Calculated properties

compound & system & functional & remark & result \\
\hline
amorphous oxide of In and Ga in the atomic ratio 2:1 & In atom (bonded to 5 O; 2.93 Å from the defect) at an O vacancy holding two H (charge +2; as one H on metal and a hydroxyl; the missing O was bonded to 1 In and 2 Ga; nearest metals Ga at 2.0 Å, Ga at 2.1 Å, In at 2.4 Å, In at 3.0 Å and Ga at 3.7 Å) & HSE06 on r2SCAN geometries & such values missed their lab check, which had only other elements; a learned potential made the glass & ¹¹⁵In nuclear quadrupole coupling constant (C_Q) 171 MHz \\
amorphous In-Zn oxide (In:Zn = 5:1) & In atom (bonded to 5 O; 2.57 Å from the defect) at an O vacancy holding two H (charge 0; as two H on metals; the missing O was bonded to 3 In; nearest metals In at 1.8 Å, In at 2.2 Å, In at 2.3 Å, In at 3.1 Å and In at 3.3 Å) & LAK on r2SCAN geometries & such values missed their lab check, which had only other elements; a learned potential made the glass; includes a lasting rearrangement of the glass & ¹¹⁵In nuclear quadrupole coupling constant (C_Q) -151 MHz \\
a-InGaZnO (In:Ga:Zn = 2:1:1) & In atom (bonded to 6 O at 2.15 to 2.35 Å), quenched sample no. 8, free of defects & HSE06 on r2SCAN geometries & such values missed their lab check, which had only other elements; a learned potential made the glass & ¹¹⁵In nuclear quadrupole coupling constant (C_Q) -143 MHz \\
amorphous oxide of In and Zn in the atomic ratio 2:1 & In atom (bonded to 6 O at 2.08 to 2.41 Å), quenched sample no. 4, free of defects & DFT (r2SCAN) & such values missed their lab check, which had only other elements; a learned potential made the glass & ¹¹⁵In nuclear quadrupole coupling constant (C_Q) 235 MHz; asymmetry parameter η of the electric field gradient tensor 0.19 \\
amorphous In-Ga-Zn oxide (In:Ga:Zn = 2:1:3) & In atom (with a share of the trapped electrons; neighbours O at 2.06, 2.18 and 2.19 Å; nearest metal In at 2.74 Å; 4.54 Å from the defect) at interstitial H (charge -1; as a hydroxyl; nearest metals Zn at 2.4 Å, Zn at 2.5 Å, Ga at 2.5 Å, In at 2.8 Å and Ga at 3.0 Å) & HSE06 on r2SCAN geometries & such values missed their lab check, which had only other elements; a learned potential made the glass; metals trap two of the electrons, and in HSE06 such forms are almost never as stable as charge +1; includes a lasting rearrangement of the glass & ¹¹⁵In nuclear quadrupole coupling constant (C_Q) -353 MHz; asymmetry parameter η of the electric field gradient tensor 0.87 \\
amorphous In-Ga-Zn oxide (In:Ga:Zn = 3:2:1) & In atom (bonded to 4 O; to 5 O without the defect; 2.41 Å from the defect) at an O vacancy with one H 2.0 Å away (charge -1; as H on metal; the missing O was bonded to 3 In and 1 Ga; the metals nearest to the vacant site are Ga at 1.8 Å, In at 1.8 Å, In at 2.2 Å, In at 2.4 Å and Ga at 3.8 Å) & HSE06 on r2SCAN geometries & such values missed their lab check, which had only other elements; a learned potential made the glass; it may ionize in a larger cell; metals trap two of the electrons, and in HSE06 such forms are almost never as stable as charge +1 & ¹¹⁵In nuclear quadrupole coupling constant (C_Q) 189 MHz \\
amorphous oxide of In and Ga in the atomic ratio 3:1 & In atom (with a share of the trapped electrons; neighbours O at 2.18, 2.22, 2.24 and 2.26 Å; nearest metal In at 2.94 Å; 1.61 Å from the defect) at an O vacancy (charge 0; the missing O was bonded to 3 In; nearest metals In at 1.6 Å, In at 1.8 Å, In at 2.3 Å, Ga at 3.6 Å and In at 3.8 Å) & DFT (r2SCAN) & such values missed their lab check, which had only other elements; a learned potential made the glass; the sign means little, as η is near 1 & ¹¹⁵In nuclear quadrupole coupling constant (C_Q) -156 MHz; asymmetry parameter η of the electric field gradient tensor 0.95 \\
a-InGaZnO (In:Ga:Zn = 3:1:1) & In atom (bonded to 4 O; to 5 O without the defect; 2.54 Å from the defect) at an O vacancy (charge +2; the missing O was bonded to 3 In; nearest metals In at 2.4 Å, In at 2.5 Å, In at 3.0 Å, Zn at 3.1 Å and In at 3.2 Å) & HSE06 on r2SCAN geometries & such values missed their lab check, which had only other elements; a learned potential made the glass & ¹¹⁵In nuclear quadrupole coupling constant (C_Q) 211 MHz \\
amorphous In-Ga oxide (In:Ga = 1:5) & In atom (bonded to 6 O at 2.08 to 2.57 Å), defect-free, quenched sample 3 & HSE06 on r2SCAN geometries & such values missed their lab check, which had only other elements; a learned potential made the glass & ¹¹⁵In nuclear quadrupole coupling constant (C_Q) -195 MHz \\
a-InGaZnO (In:Ga:Zn = 1:1:2) & In atom (bonded to 6 O; 3.69 Å from the defect) at an O vacancy holding one H (charge +1; as H on metal; the missing O was bonded to 1 In, 1 Ga and 2 Zn; nearest metals Ga at 1.8 Å, Zn at 2.2 Å, In at 2.5 Å, Zn at 2.9 Å and Ga at 3.2 Å) & DFT (r2SCAN) & such values missed their lab check, which had only other elements; a learned potential made the glass & ¹¹⁵In nuclear quadrupole coupling constant (C_Q) -169 MHz; asymmetry parameter η of the electric field gradient tensor 0.64 \\
amorphous In2O3 & In atom (bonded to 6 O; 2.74 Å from the defect) at interstitial H (charge +1; as a hydroxyl; nearest metals In at 2.6 Å, In at 2.7 Å, In at 2.7 Å, In at 2.9 Å and In at 2.9 Å) & DFT (r2SCAN) & such values missed their lab check, which had only other elements; a learned potential made the glass & ¹¹⁵In nuclear quadrupole coupling constant (C_Q) -215 MHz; asymmetry parameter η of the electric field gradient tensor 0.50 \\
amorphous oxide of In and Zn in the atomic ratio 1:1 & In atom (bonded to 6 O; 2.56 Å from the defect) at interstitial H (charge +1; as a hydroxyl; nearest metals In at 2.6 Å, In at 2.6 Å, In at 2.8 Å, Zn at 2.9 Å and Zn at 3.1 Å) & HSE06 on r2SCAN geometries & such values missed their lab check, which had only other elements; a learned potential made the glass & ¹¹⁵In nuclear quadrupole coupling constant (C_Q) -251 MHz \\
a-InGaZnO (In:Ga:Zn = 5:1:6) & In atom (bonded to 6 O at 2.13 to 2.24 Å), quenched sample no. 6, free of defects & HSE06 on r2SCAN geometries & such values missed their lab check, which had only other elements; a learned potential made the glass & ¹¹⁵In nuclear quadrupole coupling constant (C_Q) 143 MHz \\
amorphous In-Ga-Zn oxide (In:Ga:Zn = 10:1:1) & In atom (bonded to 5 O; 3.81 Å from the defect) at an O vacancy holding one H (charge -1; as H on metal; the missing O was bonded to 2 In and 1 Ga; nearest metals In at 1.6 Å, In at 2.1 Å, Ga at 2.4 Å, Zn at 3.6 Å and In at 3.9 Å) & DFT (r2SCAN) & such values missed their lab check, which had only other elements; a learned potential made the glass; it may ionize in a larger cell; metals trap two of the electrons, and in HSE06 such forms are almost never as stable as charge +1 & ¹¹⁵In nuclear quadrupole coupling constant (C_Q) 236 MHz; asymmetry parameter η of the electric field gradient tensor 0.60 \\
a-InGaZnO (In:Ga:Zn = 2:1:2) & In atom (bonded to 5 O and 1 H; to 6 O without the defect; 1.97 Å from the defect) at an O vacancy holding one H (charge +1; as H on metal; the missing O was bonded to 2 In and 1 Zn; nearest metals In at 2.0 Å, Zn at 2.1 Å, In at 2.1 Å, Zn at 2.9 Å and Ga at 3.6 Å) & HSE06 on r2SCAN geometries & such values missed their lab check, which had only other elements; a learned potential made the glass & ¹¹⁵In nuclear quadrupole coupling constant (C_Q) -43 MHz \\
a-InGaZnO (In:Ga:Zn = 1:4:1) & In atom (bonded to 5 O; 3.83 Å from the defect) at an O vacancy holding one H (charge -1; as H on metal; the missing O was bonded to 3 Ga; nearest metals Ga at 1.7 Å, Ga at 1.7 Å, Ga at 1.7 Å, Ga at 3.5 Å and Ga at 3.7 Å) & DFT (r2SCAN) & such values missed their lab check, which had only other elements; a learned potential made the glass; metals trap two of the electrons, and in HSE06 such forms are almost never as stable as charge +1 & ¹¹⁵In nuclear quadrupole coupling constant (C_Q) 176 MHz; asymmetry parameter η of the electric field gradient tensor 0.55 \\
amorphous InGaZnO4 (cooled at 3 K/ps) & In atom (with a share of the trapped electrons; neighbours O at 2.20, 2.27, 2.28, 2.29 and 2.41 Å; nearest metal Ga at 2.86 Å; 1.78 Å from the defect) at an O vacancy with one H 2.3 Å away (charge -1; as H on metal; the missing O was bonded to 2 In and 1 Ga; the metals nearest to the vacant site are Ga at 1.4 Å, In at 1.8 Å, In at 2.2 Å, Ga at 3.3 Å and Zn at 3.5 Å) & HSE06 on r2SCAN geometries & such values missed their lab check, which had only other elements; a learned potential made the glass; metals trap two of the electrons, and in HSE06 such forms are almost never as stable as charge +1 & ¹¹⁵In nuclear quadrupole coupling constant (C_Q) -228 MHz; asymmetry parameter η of the electric field gradient tensor 0.85 \\
a-InGaZnO (In:Ga:Zn = 2:3:1) & In atom (bonded to 5 O; to 6 O without the defect; 1.97 Å from the defect) at an O vacancy (charge +2; the missing O was bonded to 1 In and 2 Ga; nearest metals In at 2.0 Å, Ga at 2.3 Å, Ga at 2.5 Å, Ga at 3.5 Å and Ga at 3.7 Å) & LAK on r2SCAN geometries & such values missed their lab check, which had only other elements; a learned potential made the glass; includes a lasting rearrangement of the glass & ¹¹⁵In nuclear quadrupole coupling constant (C_Q) 160 MHz \\
amorphous oxide of In and Zn in the atomic ratio 1:5 & In atom (bonded to 5 O; 3.86 Å from the defect) at an O vacancy with one H 2.7 Å away (charge -1; as H on metal; the missing O was bonded to 4 Zn; the metals nearest to the vacant site are Zn at 1.6 Å, Zn at 1.7 Å, Zn at 1.7 Å, Zn at 2.8 Å and Zn at 3.1 Å) & LAK on r2SCAN geometries & such values missed their lab check, which had only other elements; a learned potential made the glass; metals trap two of the electrons, and in HSE06 such forms are almost never as stable as charge +1 & ¹¹⁵In nuclear quadrupole coupling constant (C_Q) 170 MHz \\
amorphous In-Ga-Zn oxide (In:Ga:Zn = 4:1:1) & In atom (bonded to 5 O; 3.00 Å from the defect) at an O vacancy with one H 3.7 Å away (charge -1; as H on metal; the missing O was bonded to 4 In; the metals nearest to the vacant site are Ga at 1.7 Å, In at 1.7 Å, In at 1.8 Å, In at 3.2 Å and Zn at 3.6 Å) & DFT (r2SCAN) & such values missed their lab check, which had only other elements; a learned potential made the glass; it may ionize in a larger cell; metals trap two of the electrons, and in HSE06 such forms are almost never as stable as charge +1; the sign means little, as η is near 1 & ¹¹⁵In nuclear quadrupole coupling constant (C_Q) -380 MHz; asymmetry parameter η of the electric field gradient tensor 0.97 \\
amorphous oxide of In and Zn in the atomic ratio 1:2 & In atom (bonded to 4 O; to 5 O without the defect; 2.75 Å from the defect) at an O vacancy holding one H (charge +1; as H on metal; the missing O was bonded to 2 In and 2 Zn; nearest metals Zn at 1.9 Å, In at 2.3 Å, Zn at 2.6 Å, In at 2.7 Å and Zn at 3.1 Å) & DFT (r2SCAN) & such values missed their lab check, which had only other elements; a learned potential made the glass & ¹¹⁵In nuclear quadrupole coupling constant (C_Q) -106 MHz; asymmetry parameter η of the electric field gradient tensor 0.59 \\
a-InGaZnO (In:Ga:Zn = 1:3:6) & In atom (bonded to 5 O at 2.06 to 2.23 Å), quenched sample no. 5, free of defects & HSE06 on r2SCAN geometries & such values missed their lab check, which had only other elements; a learned potential made the glass & ¹¹⁵In nuclear quadrupole coupling constant (C_Q) -159 MHz \\